We ran r2SCAN+rVV10 on the etch step (*O)2Si(OH)2 + H2O(g) → (*O)Si(OH)3 + *OH (H2O breaking the Si-O back bond; once the site has reacted with 1 H2O) on OH-functionalized amorphous SiO2 at 4.1 OH/nm² (Si site with initial Si-O bond lengths of 1.61, 1.63, 1.63 and 1.63 Å, cleavage of the 1.63 Å bond, 1.45 nm² surface cell) (remark: not checked against measurements; one patch of a glass that a learned potential made; one site of one small amorphous model; the surface is metastable, as it has a lower form) and found that its adsorption energy before reaction (negative if bound) is -0.76 eV, its reaction energy (from the separated reactants to the product) is -0.26 eV and its reaction energy (from the separated reactants to the product, at the best site found) is -0.39 eV.

We ran ωB97M-V//r2SCAN+rVV10 on the etch step (*Si)3SiH + H2(g) → (*Si)2SiH2 + *SiH (H2 breaking the Si-Si back bond) on Si(111), with one H on each top Si atom (1.15 nm² cell) (remark: not checked against measurements) and found that its adsorption energy before reaction (negative if bound) is -0.03 eV and its reaction energy (from the separated reactants to the product) is 0.72 eV.